HSE06 hybrid DFT predicts that a substitutional zinc atom complexed with a substitutional antimony atom in diamond cubic Si in Fd-3m has an acceptor ionization energy (0/1−) of 0.30 eV and a (0/1−) thermodynamic transition level below the conduction band edge of 0.84 eV. HSE06 hybrid DFT gives a substitutional aluminum atom in Ge-I (remark: shallow levels aren't counted) an only thermodynamically stable charge state of -1 e. r2SCAN with HSE06 band edges predicts that a phosphorus monovacancy in CuPt-ordered GaAs0.5P0.5 in R3m (at the defect's most favorable μ limit) (remark: further charges may be stable) has a formation energy in the +1 charge state with the Fermi level at the valence band maximum of 1.97 eV, a formation energy in the 0 charge state with the Fermi level at the valence band maximum of 2.57 eV, a formation energy in the -1 charge state with the Fermi level at the valence band maximum of 3.27 eV, a formation energy in the -2 charge state with the Fermi level at the valence band maximum of 4.38 eV and a formation energy in the -3 charge state with the Fermi level at the valence band maximum of 5.39 eV. r2SCAN+rVV10 with HSE06 band edges predicts that indium at the cadmium position in ordered Cd0.5Zn0.5Se in Cm (Wyck. 2a, frac. coords. 0 0 0) has a (1+/0) thermodynamic transition level above the valence band edge of 1.83 eV and a donor ionization energy (1+/0) of 0.02 eV. HSE06 hybrid DFT gives a lanthanum monovacancy complexed with yttrium at the lanthanum position in hexagonal La2O3 in P-3m1 (remark: shallow levels aren't counted) a minimum stable defect charge q of -3 e. r2SCAN+rVV10 gives BiCmI6 in C2 a monolayer IP of 6.78 eV, a χ (monolayer) of 3.90 eV, a monolayer total magnetic moment of 7 μB per formula unit, a layer thickness d (between outermost atomic centres) of 3.58 Å, a bulk interlayer spacing of 7.00 Å and a minimum interlayer atom–atom distance of 4.24 Å. r2SCAN+rVV10 predicts that ZnSn3Sb4 in R3m has an exfoliation energy per unit area of 11.2 meV Å⁻², a per-atom exfoliation energy of 24 meV/atom, an exfoliation energy from a more stable stacking of 34.3 meV Å⁻², a single-layer electronic density of states at the Fermi energy of 0.18 per eV per atom and a band overlap energy of an isolated layer of 0.39 eV. r2SCAN+rVV10 predicts that the (100) surface plane of K2AgBi in Cmcm (K-terminated, with AgBi beneath, from the bulk band edges) has an electron affinity (EA) of 1.07 eV. HSE06 hybrid DFT gives an aluminum monovacancy complexed with calcium at the aluminum position in α-Al2O3 (remark: Ca_Al–v_Al(+1) can rearrange into a lower defect; a lower state of Ca_Al–v_Al(+1) may be missing; Ca_Al–v_Al(0) can rearrange into a lower defect; Ca_Al–v_Al can rearrange into a lower defect) a (1+/0) thermodynamic transition level above the valence band edge of 1.24 eV and a donor ionization energy (1+/0) of 6.87 eV. r2SCAN with HSE06 band edges gives tantalum at the hafnium position in Ag2HfF6 in P-62m (remark: further charges may be stable) a zero-phonon line energy E_ZPL for capture of a hole by the defect with charge 0 of 3.60 eV, a dFC (hole capture, initial charge state 0) of 1.27 eV, a mean phonon energy of the q → q + 1 hole-capture transition with q = 0 of 47 meV, a lower bound on the Huang–Rhys factor S for hole capture in charge state 0 of 27.3, a classical activation energy for non-radiative capture of a hole by the defect with charge 0 of 1.06 eV and a peak photon energy emitted if hole capture by the 0 charge state is radiative of 2.33 eV. r2SCAN+rVV10 gives the (110) surface of In2AsP in I-42d (ending in In2AsP over In2AsP) a directionally averaged tensile surface stress of 0.5 N/m. r2SCAN meta-GGA gives Sn in dilute solid solution in τ-MnAl in P4/mmm (remark: it replaces Al; with a chemical potential of -0.6 eV for the replaced atom) a solution energy relative to the elemental solute of 0.37 eV. r2SCAN meta-GGA gives the (110) surface plane of Mg4RhCu in I422 (Mg-terminated, with RhCu beneath and, on the other side, terminated by 2 Mg, with Mg beneath) a mean surface energy γ of 1.18 J/m2 and an isotropic part of the mean tensile surface stress of 0.3 N/m. r2SCAN with HSE06 band edges predicts that Li on Mg's site in SrMg3TiN4 in I41/a (site 16f at 0.02 0.41 0.56) (remark: further charges may be stable) has an acceptor ionization energy (0/1−) of 0.52 eV and a (0/1−) thermodynamic transition level below the conduction band edge of 3.08 eV. r2SCAN with HSE06 band edges predicts that boron at the indium position in bixbyite In2O3 in Ia-3 (Wyckoff 24d, x = 0.28, y = 0, z = 0.25) has a no. of unpaired e⁻ (charge +4) of 0.00, a no. of unpaired e⁻ (charge +3) of 1, a no. of unpaired e⁻ (charge +2) of 0.00, a no. of unpaired e⁻ (charge +1) of 1 and a no. of unpaired e⁻ (charge 0) of 0.00. r2SCAN with HSE06 band edges predicts that interstitial oxygen in Sr2O(CN2) in R-3m (at the defect's most favorable μ limit) (remark: further charges may be stable) has a formation energy in the 0 charge state with the Fermi level at the valence band maximum of 3.98 eV, a formation energy in the -1 charge state with the Fermi level at the valence band maximum of 6.44 eV and a formation energy in the -2 charge state with the Fermi level at the valence band maximum of 8.70 eV.